Within mBJ, BVO$_{4}$ [No. 141] is found to have a mean electron effective mass of 2.56 electron masses.
Within r²SCAN+D3(BJ)-ATM, Ca4P2ClI [R-3m] is found to have a mean electron effective mass of 0.47 electron masses.
Within r2SCAN meta-GGA, Cs$_{3}$SO$_{4}$F [No. 215] is found to have a mean electron effective mass of 0.47 electron masses.
Within LMBJ, Na$_{2}$BiSbSe$_{4}$ [No. 10] is found to have a mean electron effective mass of 0.25 electron masses.
Ga$_{5}$In$_{3}$N$_{8}$ [No. 156] was studied in r2SCAN meta-GGA, where its mean electron effective mass equals 0.11 electron masses.
BaCaPt2O6 [Amm2] was studied in DFT (PBEsol), where its mean electron effective mass equals 1.39 electron masses.
Within DFT-LDA, Sr$_{2}$PCl [No. 166] is found to have a mean electron effective mass of 0.41 electron masses.
Pb2Zn4S5Se [R3m] was studied in r²SCAN+rVV10, where its mean electron effective mass equals 0.73 electron masses.
Within r2SCAN meta-GGA, Ca$_{2}$MoO$_{5}$ [No. 5] (remark: doubtful) is found to have a mean electron effective mass of 3.39 electron masses.
Within DFT (PBEsol), Pb$_{5}$SSe$_{2}$Te$_{2}$ [No. 107] is found to have a mean electron effective mass of 0.57 electron masses.
MgGa$_{2}$Se$_{2}$STe [No. 1] was studied in DFT (PBEsol), where its mean electron effective mass equals 0.19 electron masses.
Ti2CN4 [P-3m1] was studied in DFT (PBEsol), where its mean electron effective mass equals 1.17 electron masses.